crystal	case	method	remark	result
4H-CSi	F dopant on a C site complexed with a Si vacancy, 4H structure, net charge -2, near-Cs geometry, strictly C1	PBEsol at r²SCAN's lattice	-	F–Si bond length at the defect 1.648 Å
bare Si0.5Ge0.5(100), with buckled dimers (p(2×2))	F atom (in F3Si; bonded to Si; one of 3 alike) of reacted SiF4 (split into F3Si (on Ge) and F (on Si)), coverage 0.82 per nm²	r²SCAN+rVV10	one random arrangement of the alloy; other products may be lower	r(F-Si) 1.58 Å; height above the topmost non-hydrogen atom of the adsorbate-free surface 2.4 Å